With optB88-vdW, we obtain for K3InP2 in C2/c a calculated max. energy gap near EF of 0.748 eV and a calculated E_LUMO − E_HOMO of 0.748 eV.

With PBEsol, we obtain for a neutral Si vacancy (next to 4 Ge) in GeSiSn in I-4m2, no. 119 (30-atom cell, from the pure elements) an energy of formation of 2.08 eV.

With BEEF-vdW, we obtain for CoRuScZr in F-43m, no. 216 (remark: doubtful: it includes the strain energy of another functional's geometry) a formation enthalpy of -0.51 eV/atom.

Calculations on α-O4Sr2V (100) (9.4 Å film) with HSE06 yield a density of states N(E) averaged over approximately EF ± 0.2 eV of 0.040 states/eV per atom, a spin polarization around the Fermi energy of 100 % and a largest on-site spin moment of 1.022 μ_B.

With MACE-MPA-0 (machine-learned potential), we obtain for SrRhO4 in C2/c a formation enthalpy of -1.45 eV/atom.

Calculations on Ca4RhAu3 in R-3m with r2SCAN+SOC yield a density of states N(E) averaged over approximately EF ± 0.4 eV of 0.465 states/eV per atom.

With HSE06, we obtain for a neutral Al vacancy (next to 3 N) in GaAlNAs in Cm (36-atom cell) a density of states N(E) averaged over approximately EF ± 0.4 eV of 0.142 states/eV per atom.

Calculations on distrontium silicide (110) in Pnma, no. 62 (8.6 Å film) with PBEsol+D3(BJ) yield an electron affinity χ of 1.21 eV.

Calculations on In2Ti3 (10-11) in R-3m, no. 166 (3.9 Å film) with PBEsol yield an average nearest-neighbor distance ⟨dNN⟩ of 2.779 angstrom, a separation of the film's two opposite outermost atomic planes of 2.920 angstrom and a separation of the closest pair of atoms of 2.761 angstrom.

Calculations on Ge4Nb2Si2Ta in P1, no. 1 with PET-OMAD-S (machine-learned potential) yield a Hill-averaged shear modulus GH of 110.5 GPa, an isotropic Young's modulus in the Voigt–Reuss–Hill (VRH) scheme of 268.3 GPa, an ω_max(Γ) of the simulation cell of 343.1 1/cm, an E_mix (ref. TaNb2Ge6 and TaNb2Si6, both C222) of 12.21 meV per atom, a ν_VRH of 0.214 and a longitudinal wave speed cL in a polycrystal of 5.952 km/s.

Calculations on GaLa2Pd6 in C2/m, no. 12 with rMS-RPBEl yield a density of states N(E) averaged over approximately EF ± 0.4 eV of 0.373 states/eV per atom.

Calculations on Mo2P4TaW (11-20) in P3m1, no. 156 (4.8 Å film) with PBEsol yield a density of states N(E) averaged over approximately EF ± 0.2 eV of 0.423 states/eV per atom.

Calculations on a neutral interstitial O atom in Ta8Zn in I4/mmm, no. 139 (27-atom cell, Zn-rich) with SOGGA (remark: doubtful: it includes the strain energy of another functional's geometry) yield an energy of formation of -3.85 eV.

Calculations on barium zinc oxysulfide (11-20) in P3m1, no. 156 (4.0 Å film) with HSE06 yield an electron affinity χ of 1.36 eV.

With r2SCAN+rVV10, we obtain for the (110) surface of ScCo in Pm-3m (8.7 Å film) (remark: doubtful) a total magnetic moment per atom of 0.24 μB per atom.

Calculations on AgBa4Mg3 (110) in P4/mmm, no. 123 (8.9 Å film) with r2SCAN yield a calculated energy gap of 0.00 eV.